[HSE] ZrSnSe3S (Pmn21, no. 31): calculated band gap = 0.44 eV